Simulation summary

Calculations on TaMoFe4Al2 [P4/mmm] with DFT (r2SCAN) yield a shear modulus of 105 GPa and a Young's modulus of 257 GPa.
With r2SCAN+rVV10, we obtain for Ge2WO7 [C222_1] a density of 7.36 g/cm³, an energy above competing phases of 90 meV/atom and a cohesive energy of 5.63 eV/atom.
Calculations on NiPd5 [P-3m1] (double counting: fixed, bands: pbesol, kelvin: 600) with PBEsol+DMFT at 600 K with a fixed double counting yield a magnetic ions' share of the states at the poorer edge of the gap by DMFT, taken as 0 if there is no gap or a wide band sets it of 0.00 %.
With DFT (r2SCAN), we obtain for Be2SiON2 [Cmc21] a density of 3.11 g/cm³, an energy above competing phases of 34 meV/atom and a cohesive energy of 6.01 eV/atom.
With DFT (r2SCAN), we obtain for Hf3Se [Cmcm] a density of 12.76 g/cm³, an energy above competing phases of 64 meV/atom, a cohesive energy of 6.04 eV/atom and a states at Fermi level of 0.55 per eV per atom.
With DFT (r2SCAN), we obtain for Gd4O5 [P-3m1] a largest atomic moment of 6.87 μB, a magnetisation of 0.00 T and a lead of parallel spins over the best other order of -19 meV per magnetic atom.
With DFT (r2SCAN), we obtain for Ga2GeO5 [P-1] a volume of 10.6 Å³/atom.
Calculations on the NaCl-type ThN(210) surface with DFT-LDA yield a surface energy of 1.85 J/m2.
With r2SCAN+DMFT at 600 K with a fixed double counting, we obtain for LuYVMnC3 [Cm] (double counting: fixed, bands: r2scan, kelvin: 600) a magnetic ions' share of the states at the poorer edge of the gap by DMFT, taken as 0 if there is no gap or a wide band sets it of 0.00 %.
Calculations on BaBe5P4 [I-4] with DFT (r2SCAN) yield a density of 3.31 g/cm³, an energy above competing phases of 29 meV/atom and a cohesive energy of 4.02 eV/atom.
Calculations on K2CrMnH7 [Pca21] with hybrid DFT (HSE06) yield a theoretical least direct gap of 2.50 eV.
Calculations on Li6Nb4Mn5H30 [Imm2] with DFT (r2SCAN) (remark: the magnetic order is undecided) yield a largest atomic moment of 0.24 μB, a magnetisation of 0.04 T, a size of the spin polarisation at Fermi level of 87 % and a lead of parallel spins over the best other order of 1 meV per magnetic atom.
Calculations on CuInGe2P4 [P2_12_12_1] with r2SCAN+rVV10 yield a formation energy of -0.17 eV/atom.
With DFT (r2SCAN), we obtain for the Mn2Fe3Ge(10-12) surface [P6_3/mmc] a surface energy of 1.76 J/m2.
With DFT (r2SCAN), we obtain for Gd2MgO4 [Pnma] a formation energy of -3.41 eV/atom.
Calculations on TeO2 [P2_1/c] with diffusion Monte Carlo on cohesion (with LDA's fixed nodes, against r2SCAN+rVV10) yield a correction by diffusion Monte Carlo to the cohesive energy of -0.34 eV per atom.
With DFT (r2SCAN), we obtain for AgSbS2 [Pnma] a shear modulus of 14 GPa and a Young's modulus of 37 GPa.
Calculations on the (11-26) surface of InSn3Sb [R3m] with r2SCAN+rVV10 yield a surface energy of 0.74 J/m2.
Calculations on SrMn(CO3)2 [R-3] with r2SCAN+U yield a largest atomic moment of 4.29 μB, a magnetisation of 0.00 T and a lead of parallel spins over the best other order of -4 meV per magnetic atom.
Calculations on GeNbO4 [Cc] with DFT (r2SCAN) yield a volume of 12.8 Å³/atom.
With anisotropic Eliashberg theory in r2SCAN, we obtain for TaRu7 [P-6m2] a superconducting temperature by anisotropic Eliashberg theory in r2SCAN of 7.1 K.
With hybrid DFT (HSE06), we obtain for PO [P-1] a theoretical least direct gap of 1.81 eV.
Calculations on ordered ZnSe0.5S0.5 [P-42c] with hybrid DFT (HSE06) yield a theoretical band gap of 2.85 eV.
Calculations on Ga5Ge2Bi [P2_1/c] with DFT (r2SCAN) yield a volume of 23.7 Å³/atom.
With r2SCAN+rVV10, we obtain for Li2MnS2 [I4/mmm] a density of 1.75 g/cm³, an energy above competing phases of 348 meV/atom and a cohesive energy of 3.57 eV/atom.
Calculations on HfMoO5 [P2_1/c] with r2SCAN+rVV10 yield a formation energy of -2.83 eV/atom.
With r2SCAN+U, we obtain for ZnMn2(PO4)2·H2O [P2_1/c] a density of 3.67 g/cm³ and an energy above competing phases of -4 meV/atom.
With r2SCAN+rVV10, we obtain for Sn2GeO4 [P21] a formation energy of -1.61 eV/atom.
Calculations on ScAl3O6 [P-1] with DFT (r2SCAN) yield a volume of 9.4 Å³/atom.
Calculations on KGa3Te8Cl12 [R32] with hybrid DFT (HSE06) yield a theoretical least direct gap of 2.09 eV and a theoretical band gap with spin-orbit coupling of 1.80 eV.
Calculations on Zr4V3CrAs4 [Pm] with DFT (r2SCAN) yield a volume of 16.8 Å³/atom.
Calculations on Mn4Fe3Sb3 [P-3m1] with r2SCAN+rVV10 yield a largest atomic moment of 3.87 μB, a magnetisation of 0.00 T, a size of the spin polarisation at Fermi level of 5 % and a lead of parallel spins over the best other order of -18 meV per magnetic atom.